Simulation summary

PET-OMat-S (machine-learned potential) run on rhombohedral Pb7S4Se3 (R3m) finished: volume = 28.3 Å³/atom
optB88-vdW run on trigonal Sr3P2As4Cl4 (P3m1) finished: volume = 26.2 Å³/atom
PBE+U run on Eu3ScBi5 (Cmcm) finished: energy of formation = -0.66 eV/atom
DFT (PBEsol) run on orthorhombic BaIn2Al2 (Imm2), +3.6% biaxial strain in the (001) plane finished: lattice constant a = 4.894 Å, lattice constant b = 4.907 Å, lattice constant c = 11.17 Å, density = 5.211 g/cm³, mean distance to the nearest neighbour = 2.932 Å, shortest distance from Al to its first shell of neighbours = 2.706 Å